First-principles data

Within rev-vdW-DF2, the reaction Al(C2H5)3Cl* + NiCl* → Al(C2H5)2Cl* + Ni(C2H5)Cl* on the Al-terminated Ni2Al3(10-11) surface is found to have a dTS(Al-C), breaking bond of 3.05 Å, a C-Ni bond length in the transition state (forming bond) of 2.13 Å, a magnitude of the imaginary vibrational wavenumber at the saddle point, slab kept rigid of 65 1/cm, a transition-state net Bader charge of the adsorbate of -3.07 e and an E_ZPE(TS) − E_ZPE(IS) of -0.05 eV.

the reaction Al(CH3)(Cp)* → Al(Cp)* + CH3* on Al-terminated NiAl(100) was studied in rev-vdW-DF2 (remark: the saddle is mainly another motion than the bond's breaking), where its dTS(Al-C), breaking bond equals 3.58 Å, its magnitude of the imaginary vibrational wavenumber at the saddle point, slab kept rigid equals 142 1/cm, its transition-state net Bader charge of the adsorbate equals -3.23 e and its E_ZPE(TS) − E_ZPE(IS) equals -0.03 eV.

Within rev-vdW-DF2, the reaction AlCpI* → AlI* + (Cp)* on Al-terminated D023-ZrAl3(110) is found to have a dTS(Al-C), breaking bond of 2.61 Å, a magnitude of the imaginary vibrational wavenumber at the saddle point, slab kept rigid of 24 1/cm, a transition-state net Bader charge of the adsorbate of -0.95 e and an E_ZPE(TS) − E_ZPE(IS) of -0.03 eV.

Within rev-vdW-DF2, the reaction Al(CH3)3* → Al(CH3)2* + CH3* on Al-terminated Al3Ta(110) precovered with 17.2 Al per nm² (1.4 nm² cell) (remark: the surface itself rearranges) is found to have a dTS(Al-C), breaking bond of 3.03 Å, a magnitude of the imaginary vibrational wavenumber at the saddle point, slab kept rigid of 46 1/cm, a transition-state net Bader charge of the adsorbate of -0.29 e and an E_ZPE(TS) − E_ZPE(IS) of 0.00 eV.